DFT results

With HSEsol, we obtain for Pt₂Yb in Fd-3m, No. 227 a near-Fermi-level density of states (DOS, window half-width ≈ 0.4 eV) of 0.545 states/eV per atom.